compound	symmetry	method	remark	formation energy referenced to the P3221 phases of HgO and MgO [meV atom⁻¹]
Mg5HgO6	C2/m	r2SCAN+D3(BJ)	doubtful: the cell and its end members may not have kept one structure	119.8